Calculated properties

Compound; Case; Method; Remark; Result
fluorine substituting for oxygen in amorphous indium gallium zinc oxide (In:Ga:Zn = 3:2:1); at an O site originally bonded to Ga at 2.00 Å, In at 2.15 Å, In at 2.17 Å, In at 2.23 Å; HSE06 (relaxed in HSE06); "a learned potential made the glass; not checked against measurements; one site in one model"; "energy of reaction of ½F2 with the oxygen vacancy of charge 0 to give a filled site of charge +1 (Fermi level at the bottom of the conduction band, negative if energetically favourable) -4.77 eV; energy of reaction of ½F2 with the oxygen vacancy of charge +2 to give a filled site of charge +1 (Fermi level at the bottom of the conduction band, negative if energetically favourable) -4.20 eV"
a-In–Ga–Zn–O with cation ratio In:Ga:Zn = 3:1:2; "Ga atom (bonded to 4 O; 3.51 Å from the defect) at interstitial H (charge +1; as a hydroxyl; nearest metals Ga at 2.7 Å, In at 2.8 Å, In at 2.8 Å, In at 2.8 Å and Zn at 2.9 Å)"; HSE06 on r2SCAN geometries; "such values missed their lab check; a learned potential made the glass; includes a lasting rearrangement of the glass"; gallium-71 quadrupolar coupling C_Q 28.1 MHz
wurtzite Al0.67Sc0.33N(0001) capacitor with short-circuited Al(111) electrodes; 16 cation planes thick, ordered alloy with zigzag chains of the rarer cation, fcc Al strained to fit the film, abrupt single-domain model; r2SCAN+rVV10; "not checked against measurements; an electrode reconstructed"; out-of-plane electric field in the film (negative when opposite to the polarization) 0.6 MV/cm
Ge–Si bond cleavage in Ge(SiH3)(OH)2-SiH3 (a cluster model of SiGe) by F⁻ in aqueous solution; no further explicit waters, etchant at 1 mol/L, associative path; PBE0-D3(BJ)/SMD//B3LYP-D4; "this method missed its lab check; the change with temperature is unreliable; with so few waters the separated reactants lie too high, so the etchant seems too reactive; ωB97M-V's barriers for Ge and SiGe are far above those from measured etch rates"; log10 of the pseudo-first-order Eyring rate constant per bond in s⁻¹ at 80 °C and 1 mol/L etchant 1.9
gaseous BOCl2; name: dichlorooxoboron; CCSD(T)//ωB97X-D3(BJ); not checked against measurements; "adiabatic ionization energy (rearranged cation) 10.59 eV; vertical EA 3.63 eV; adiabatic electron affinity Eea 4.20 eV; anion vertical detachment energy 4.79 eV"
m-HfO2; silicon-for-oxygen substitution, on the 4e site with 3 Hf + 1 O neighbours at a mean 2.19 Å; r²SCAN; -; "dNN(Si–O) at q = 0 1.79 angstrom; off-center displacement of Si (charge state 0) 1.25 angstrom; dNN(Si–Hf) at q = -2 2.42 angstrom; off-center displacement of Si (charge state -2) 1.29 angstrom; dNN(Si–Hf) at q = -3 2.42 angstrom; off-center displacement of Si (charge state -3) 1.29 angstrom"
clean Si(001)-2×1, with its top layer of Ge; reaction Te (adatom) + Ge (top layer) → Te (top layer) + Ge (adatom) (incorporation of an adatom), 2.36 nm² cell; HSE06-D3(BJ)//r2SCAN+rVV10; "includes a rearrangement of the surface; its k-points omit Γ, so the gap may be too wide"; "calculated gap of the thin slab with its surface states (with Te in the top layer, and the Ge atom that it displaced as an adatom nearby) 1.09 eV; highest occupied level of the slab (with Te in the top layer, and the Ge atom that it displaced as an adatom nearby, relative to vacuum) -5.28 eV; lowest unoccupied level of the slab (with Te in the top layer, and the Ge atom that it displaced as an adatom nearby, relative to vacuum) -4.19 eV"
gaseous Ga(NMe2)3; -; r2SCAN+rVV10; -; energy of dimerization per dimer, negative for a bound dimer -1.72 eV
first transition state in the aqueous cleavage of the Si-O bond of Si(OCH3)2(CH2OC(O)(CH2CH2CH3))-OCH3 by acid hydrolysis with H3O⁺; "3 further explicit waters, etchant at 1 mol/L, associative path; at this point: Si-O forms and H transfer"; B3LYP-D4/C-PCM; -; "r(Si–O_leaving) 1.633 angstrom; modulus of the imaginary frequency ωi 171 1/cm; r(Si–O, forming) 2.334 angstrom; angle θ between the incipient bond and the bond to the leaving group (LG) 81 °"
clean Cu(111) surface; "H2O adsorbed on a full inhibitor layer of 2,2,6,6-tetramethyl-3,5-heptanedione (enol) (bound by Hthd → C11H19O2* + ½ H2; 1.3 per nm²), 1.48 nm² cell"; optB88-vdW//r2SCAN+rVV10; "r2SCAN+rVV10 missed its lab check on layers' densities and losses; includes a rearrangement of the surface"; molecular adsorption energy, E(surface + molecule) − E(surface) − E(molecule) -0.79 eV
the product complex of the gas-phase ligand exchange AlH(CH3)2 + AlH3 → AlH2(CH3) + AlH2(CH3); singlet; PBE0-D3(BJ)//ωB97X-D3(BJ); not checked against measurements; ΔH(298 K) relative to separated reactants -154.2 kJ mol⁻¹
amorphous In-Ga-Zn oxide (In:Ga:Zn = 1:3:6); "Zn atom (bonded to 4 O; 3.80 Å from the defect) at interstitial H (charge +1; as a hydroxyl; nearest metals Zn at 2.4 Å, Ga at 2.5 Å, Zn at 2.6 Å, Zn at 2.8 Å and Zn at 2.9 Å)"; r²SCAN; "not checked against measurements; a learned potential made the glass; without the cell's charged background, about 0.2 eV higher per unit of positive charge; with the core hole its sign may differ"; "Zn 1s binding energy shift in the initial-state approximation, relative to the Zn mean in the pristine film -0.11 eV; Zn 1s BE shift (initial state only, same atom, defective minus pristine) -0.04 eV"
hydroxylated β-Ga2O3(010), with 5.8 terminal OH and 5.8 bridging OH per nm²; etch step *Ga + *OH + HF(g) → *Ga-F + H2O(g) (HF turning OH into H2O), 1.37 nm² cell; HSE06-D3(BJ)//r2SCAN+rVV10; -; "calculated Eg of the thin slab before reaction, surface states included 4.62 eV; pre-reaction highest occupied energy level of the slab with respect to vacuum -7.80 eV; lowest unoccupied orbital energy of the initial slab on the absolute vacuum scale -3.17 eV; calculated E_gap (thin slab, incl. surface states, TS) 4.64 eV; calculated thin-slab E_gap incl. surface states after reaction and desorption of any volatile product 4.60 eV; slab HOMO energy vs. vacuum after reaction, with any gas-phase product removed -8.15 eV"
short-circuited Pt(001)/PbTiO3(001)/Pt(001) capacitor with a tetragonal P4mm film; 17 cation planes thick, ending in TiO2, at -2% biaxial strain, fcc Pt strained to fit the film, abrupt single-domain model; RPBE on r2SCAN+rVV10 geometries; not checked against measurements; out-of-plane electric field in the film (negative when opposite to the polarization) 0.6 MV/cm
H-terminated Si0.5Ge0.5(100)-(2×1) (one H per dimer atom); reaction Si-H* + BuSH → Si-SBu* + H2 (BuSH = butanethiol), 1.22 nm² cell, gas at 10 Pa; transition-state theory on ωB97M-V//r2SCAN+rVV10; "r2SCAN+rVV10 missed its lab check on sticking probabilities; one random arrangement of the alloy"; "log10 of the net rate per site in s⁻¹ at 150 °C, for this reaction in the absence of competing ones -18.2; log10 of the net rate per site in s⁻¹ at 250 °C, for this reaction in the absence of competing ones -14.8; log10 of the net rate per site in s⁻¹ at 350 °C, for this reaction in the absence of competing ones -12.5; log10 of the net rate per site in s⁻¹ at 450 °C, for this reaction in the absence of competing ones -10.8"
Ge; potassium interstitial defect; DD-RSH-CAM; "a lower state may be missing; this method missed its lab check"; "most positive stable charge state 1 e; lowest charge state that is stable 0.00 e"